Computed values

Q: What does LAK on r²SCAN geometries give for an O atom (bonded to 1 In and 2 Zn; 3.40 Å from the defect) at an O vacancy (charge 0; the missing O was bonded to 2 In, 1 Ga and 1 Zn; nearest metals Ga at 1.3 Å, In at 2.0 Å, In at 2.4 Å, Zn at 2.5 Å and In at 3.5 Å) in amorphous indium gallium zinc oxide with an atomic ratio of In:Ga:Zn = 4:1:1 (remark: such values missed their lab check; a learned potential made the glass)?
A: The C_Q(¹⁷O) is -0.98 MHz.

Q: What does LAK on r²SCAN geometries give for an O atom (of a hydroxyl; neighbours Zn at 1.88 Å (which has 4 O), In at 2.20 Å (6 O); H at 0.997 Å; 1.0 Å from the defect) at an O vacancy holding two H (charge +2; as one H on metal and a hydroxyl; the missing O was bonded to 1 In, 1 Ga and 2 Zn; nearest metals Ga at 1.9 Å, Zn at 2.1 Å, Zn at 2.5 Å, In at 2.6 Å and Ga at 3.5 Å) in a-InGaZnO4 cooled at a rate of 3 × 10¹² K/s (remark: such values missed their lab check; a learned potential made the glass; includes a lasting rearrangement of the glass)?
A: The C_Q(¹⁷O) is -4.30 MHz and the ηQ is 0.57.

Q: What does LAK on r²SCAN geometries give for an O atom (bonded to 1 In and 2 Ga at 1.80 to 2.11 Å) in amorphous In-Ga mixed oxide with a molar In-to-Ga ratio of 1:2 (melt-quench model no. 2, without defects) (remark: such values missed their lab check; a learned potential made the glass)?
A: The C_Q(¹⁷O) is -4.03 MHz.

Task: estimate the r2SCAN result for an O atom (bonded to 1 In and 2 Ga; 2.72 Å from the defect) at an O vacancy holding one H (charge +1; as H on metal; the missing O was bonded to 1 In and 2 Ga; nearest metals Ga at 1.8 Å, Ga at 2.2 Å, In at 2.5 Å, Ga at 2.8 Å and In at 3.6 Å) in amorphous In-Ga mixed oxide with a molar In-to-Ga ratio of 1:1 (remark: such values missed their lab check; a learned potential made the glass).
Answer: C_Q(¹⁷O) 4.88 MHz and ηQ 0.71

Q: What does r2SCAN give for an O atom (bonded to 4 In; 3.44 Å from the defect) at interstitial H (charge -1; as a hydroxyl; nearest metals In at 2.4 Å, In at 2.5 Å, In at 2.6 Å, In at 2.8 Å and In at 3.1 Å) in glassy In2O3 (remark: such values missed their lab check; a learned potential made the glass; the structure isn't a minimum in HSE06; metals trap two of the electrons, and in HSE06 such forms are almost never as stable as charge +1; includes a lasting rearrangement of the glass)?
A: The C_Q(¹⁷O) is 2.92 MHz and the ηQ is 0.55.

Task: estimate the HSE06 on r²SCAN geometries result for an O atom (bonded to 2 In and 2 Zn at 1.91 to 2.27 Å) in amorphous indium gallium zinc oxide with an atomic ratio of In:Ga:Zn = 1:1:2 (melt-quench model no. 2, without defects) (remark: such values missed their lab check; a learned potential made the glass).
Answer: C_Q(¹⁷O) 2.28 MHz

Task: estimate the HSE06 on r²SCAN geometries result for an O atom (neighbours Zn at 1.99 Å (which has 4 O), In at 2.05 Å (5 O), In at 2.12 Å (5 O); 3.88 Å from the defect) at an O vacancy holding two H (charge 0; as two H on metals; the missing O was bonded to 1 In and 3 Zn; nearest metals Zn at 2.0 Å, Zn at 2.1 Å, In at 2.4 Å, Zn at 2.6 Å and Zn at 2.6 Å) in amorphous In-Zn mixed oxide with a molar In-to-Zn ratio of 1:5 (remark: such values missed their lab check; a learned potential made the glass; the sign means little, as η is near 1).
Answer: C_Q(¹⁷O) -4.83 MHz and ηQ 0.95

Task: estimate the LAK on r²SCAN geometries result for an O atom (bonded to 4 Zn; 3.34 Å from the defect) at an O vacancy (charge 0; the missing O was bonded to 1 Ga and 3 Zn; nearest metals Ga at 1.6 Å, Zn at 1.6 Å, Zn at 1.9 Å, Zn at 2.5 Å and Zn at 3.3 Å) in amorphous In-Ga-Zn oxide (In:Ga:Zn = 1:3:6) (remark: such values missed their lab check; a learned potential made the glass).
Answer: C_Q(¹⁷O) -1.04 MHz

Q: What does HSE06 on r²SCAN geometries give for an O atom (bonded to 2 Ga and 1 Zn; 3.17 Å from the defect) at an O vacancy (charge +2; the missing O was bonded to 3 Ga; nearest metals Ga at 2.5 Å, Ga at 2.7 Å, Ga at 3.3 Å, Zn at 3.3 Å and Zn at 3.4 Å) in amorphous In-Ga-Zn oxide (In:Ga:Zn = 1:2:1) (remark: such values missed their lab check; a learned potential made the glass; includes a lasting rearrangement of the glass)?
A: The C_Q(¹⁷O) is 4.38 MHz.

Task: estimate the r²SCAN with semicore states result for an O atom (bonded to 2 In and 2 Zn at 1.94 to 2.15 Å) in amorphous indium gallium zinc oxide with an atomic ratio of In:Ga:Zn = 2:2:1 (melt-quench model no. 8, without defects) (remark: such values missed their lab check; a learned potential made the glass).
Answer: C_Q(¹⁷O) -2.67 MHz

Task: estimate the r²SCAN with semicore states result for an O atom (bonded to 3 In and 1 Zn at 2.00 to 2.45 Å) in amorphous In-Ga-Zn oxide (In:Ga:Zn = 3:1:1) (defect-free, quenched sample 1) (remark: such values missed their lab check; a learned potential made the glass).
Answer: C_Q(¹⁷O) 2.38 MHz

Task: estimate the LAK on r²SCAN geometries result for an O atom (bonded to 1 In and 2 Ga; 1.53 Å from the defect) at an O vacancy holding one H (charge +1; as H on metal; the missing O was bonded to 1 In and 2 Ga; nearest metals Ga at 2.1 Å, Ga at 2.5 Å, In at 3.1 Å, Ga at 3.2 Å and Ga at 3.6 Å) in amorphous In-Ga mixed oxide with a molar In-to-Ga ratio of 2:1 (remark: such values missed their lab check; a learned potential made the glass; the sign means little, as η is near 1).
Answer: C_Q(¹⁷O) -4.75 MHz